DFT results

With r2SCAN meta-GGA, we obtain for Ca2PaNpO8 (space group P2/m) an effective mass of electrons of 4.20 m_e.

Calculations on tetragonal NaClF4 (space group I-4m2, tetragonal) with r2SCAN meta-GGA yield a formation energy per atom of -1.44 eV per atom.

Calculations on tetragonal Fe2Rh5Pt (space group I4/mmm, tetragonal) with r2SCAN meta-GGA yield a volume of 13.7 Å3/atom.

With r²SCAN+rVV10, we obtain for monoclinic C16H15N (space group P2_1, monoclinic) a formation energy per atom of -0.04 eV per atom.

With r²SCAN+rVV10, we obtain for cubic Fr2TlSbI6 (space group Fm-3m, cubic) an n-type DOS effective mass of 0.83 m_e, an electron effective density of states (Nc) at room temperature of 1.9e+19 cm⁻³, a CB1–CB2 separation of 0.00 eV, a hole eff. mass of 0.089 m_e, a hole DOS mass mdh of 0.081 m_e and a Nv at room temperature of 5.8e+17 cm⁻³.

Calculations on BaUTaO6 (space group P-31c) with r²SCAN+U yield an energy above the convex hull of 35 meV atom⁻¹ and a ρ of 7.08 g/cm^3.

Calculations on monoclinic BaYAgTe3 (space group C2/m, monoclinic) with r²SCAN+rVV10 shifted to the HSE06 gap yield a principal refractive index at 589 nm (4° from a) of 3.19, a 589 nm index of refraction with vibration direction nearly normal to (001) of 3.26 and a refractive index nb at 589 nm of 3.28.

With r2SCAN meta-GGA, we obtain for tetragonal HfCuSn2 (space group P4/nmm, tetragonal) (remark: metallic, and in good metals electrons carry most of the heat) a B/G of 2.46, a longitudinal acoustic velocity of 4.01 km s⁻¹, a sound velocity vT (shear mode) of 2.06 km s⁻¹, a Debye sound velocity vD of 2.31 km s⁻¹, a θD of 254 K and an amorphous limit of the lattice thermal conductivity of 0.62 W m-1 K-1.

Calculations on K3YBi2Se6 (space group C2/m) with r²SCAN+rVV10 yield an n-type DOS effective mass of 0.89 m_e, an electron effective density of states (Nc) at room temperature of 2.1e+19 cm⁻³, a CB1–CB2 separation of 0.85 eV, a hole eff. mass of 0.89 m_e, a hole DOS mass mdh of 5.7 m_e and a Nv at room temperature of 3.4e+20 cm⁻³.

With r2SCAN meta-GGA, we obtain for trigonal AgPt2Te3 (space group P-3m1, trigonal) a silver electric field gradient (Vzz) of -1.30 ×10²¹ V/m², an asymmetry parameter of the electric field gradient at Ag of 0.00, a tellurium electric field gradient (Vzz) of -14.9 ×10²¹ V/m² and an asymmetry parameter of the electric field gradient at Te of 0.91.

Calculations on rhombohedral Au4HgP10 (space group R3m, rhombohedral) with r2SCAN meta-GGA yield a formation energy per atom of -0.05 eV per atom.

With r2SCAN meta-GGA, we obtain for hexagonal Y3Ni2RhIn3 (space group P-62m, hexagonal) a shear modulus of 26.0 GPa, an elastic modulus of 71.6 GPa, a transverse contraction ratio of 0.38, a ρ of 7.47 g/cm^3, a bulk modulus B of 94.6 GPa and an AU of 1.6.

Calculations on orthorhombic W2CrAl (space group Immm, orthorhombic) with r2SCAN meta-GGA yield a formation energy per atom of -0.01 eV per atom.

Calculations on tetragonal La2Ni3CuSi4 (space group P-4m2, tetragonal) with r2SCAN meta-GGA yield a density of states at the Fermi level of 0.45 per eV per atom.

Calculations on monoclinic NaAg2YF6 (space group C2/m, monoclinic) with r2SCAN meta-GGA yield an average Bader volume per Na atom of 7.7 Å3, an average Bader volume per Ag atom of 20.7 Å3, an average Bader volume per Y atom of 12.1 Å3 and an average Bader volume per F atom of 14.7 Å3.

With r²SCAN+rVV10, we obtain for tetragonal BiIn2Te4 (space group I4/m, tetragonal) a volume of 35.8 Å3/atom.